N vacancy near the interface of SiO2 on Si3N4 (model 2), at a depth of 0.4 Å in amorphous SiO2 from interface 2, 3-fold coordinated by Si by r2SCAN (remark: one site in one model; includes a wider rearrangement of the stack; the defect moves or rebonds away from this site; the same calculation in HSE06 missed its lab check) → +1/-1 CTL referenced to the VBM of amorphous Si3N4 1.76 eV